First-principles data

H-terminated Si(111) (one H per surface Si) after addition of 2.6 HF per nm², recoil ejection of Si2HF3 from the surface, center-of-mass impulse on Si₂HF₃ along the outward normal, with its Si atom 2.96 Å below the highest atom and 2 Si-Si bonds to the substrate, cell area 1.15 nm², T = 0 K
functional: r2SCAN molecular dynamics
remark: not checked against measurements; it's so stretched that it may come apart
estimated residual outward kinetic energy of Si₂HF₃ after escape, for a recoil energy of 15.97 eV: 7.05 eV